Computed values

Calculations on Mo3Sb2 in R-3m, rhombohedral (at 3 gigapascals) with DFT (r2SCAN) yield a density of states N(E) averaged over approximately E_F ± 0.2 eV of 0.658 states/eV per atom. Calculations on ZrSnSe4 in P2/m with DFT-LDA yield a density of states N(E) averaged over approximately E_F ± 0.2 eV of 0.282 states/eV per atom, an isotropic shear modulus μ (Hill approximation) of 17.70 GPa and an E_Hill of 46.00 GPa. With DFT-LDA, we obtain for In3Ga2Sb5 in R3m (-1% biaxial strain in the (0001) plane) a density of states N(E) averaged over approximately E_F ± 0.2 eV of 0.029 states/eV per atom, a strain energy of 1.970 meV atom⁻¹ and a mean in-plane stress σ_∥ (positive = tensile) of -1.046 GPa. Calculations on V2AlC MAX phase in P63/mmc (+2% uniaxial strain along [0001]) with DFT-LDA yield a density of states N(E) averaged over approximately E_F ± 0.2 eV of 0.551 states/eV per atom, a strain energy of 4.206 meV atom⁻¹ and a longitudinal stress in uniaxial tension (+) or compression (−) of 5.760 GPa. Calculations on CoTi in P-3m1, trigonal (constrained to the CoAl lattice) with DFT (PBE) yield a density of states N(E) averaged over approximately E_F ± 0.2 eV of 1.284 states/eV per atom, a spin polarisation in the vicinity of the Fermi level of -43.72 % and a largest on-site spin moment of 1.814 Bohr magnetons. With WC, we obtain for ordered W0.5Mo0.5N in Pmm2, orthorhombic a density of states N(E) averaged over approximately E_F ± 0.2 eV of 0.530 states/eV per atom and a Fermi velocity averaged over the Fermi surface of 5.380 10⁵ m/s. With DFT-LDA, we obtain for AlCNi3 in Pm-3m, cubic a density of states N(E) averaged over approximately E_F ± 0.2 eV of 0.395 states/eV per atom, an isotropic shear modulus μ (Hill approximation) of 88.55 GPa, an E_Hill of 237.4 GPa, an elastic stiffness coefficient c11 of 462.8 GPa, an elastic stiffness coefficient c12 of 140.6 GPa and an elastic stiffness coefficient c44 of 57.93 GPa. With vdW-DF-cx, we obtain for VPtSe4 in P2/m, monoclinic a density of states N(E) averaged over approximately E_F ± 0.2 eV of 0.531 states/eV per atom, a spin polarisation in the vicinity of the Fermi level of 65.39 % and a largest on-site spin moment of 1.379 Bohr magnetons. With DFT (PBE), we obtain for GaAlNAs in P-6m2 (remark: doubtful) a density of states N(E) averaged over approximately E_F ± 0.2 eV of 0.143 states/eV per atom. With WC, we obtain for CGeSi4 in Imm2 a density of states N(E) averaged over approximately E_F ± 0.2 eV of 0.071 states/eV per atom. Calculations on ZnSiN2 in P-6m2, hexagonal with optB88-vdW yield a density of states N(E) averaged over approximately E_F ± 0.2 eV of 0.280 states/eV per atom and a Fermi velocity averaged over the Fermi surface of 4.667 10⁵ m/s. Calculations on 1T-TiTe2 in P-3m1 with r2SCAN+rVV10 yield a density of states N(E) averaged over approximately E_F ± 0.2 eV of 0.395 states/eV per atom and a Fermi velocity averaged over the Fermi surface of 4.075 10⁵ m/s. Calculations on BaHfPCl in R3m with DFT (PBEsol) yield a density of states N(E) averaged over approximately E_F ± 0.2 eV of 0.342 states/eV per atom and a Fermi velocity averaged over the Fermi surface of 3.131 10⁵ m/s. With DFT (PBEsol), we obtain for Hf2NbO6 in P-3m1, trigonal (uniaxial [0001] strain of -2.4%) (remark: doubtful: the average over energy may be far from the value at the Fermi level itself, and can even change the other way) a density of states N(E) averaged over approximately E_F ± 0.2 eV of 0.719 states/eV per atom. With r2SCAN+rVV10, we obtain for PbTi2HfO6 in P4/mmm, tetragonal a density of states N(E) averaged over approximately E_F ± 0.2 eV of 0.441 states/eV per atom, a spin polarisation in the vicinity of the Fermi level of 66.12 % and a largest on-site spin moment of 0.547 Bohr magnetons. With PBE+D3(BJ), we obtain for Ag4SbAs in P4mm a density of states N(E) averaged over approximately E_F ± 0.2 eV of 0.419 states/eV per atom.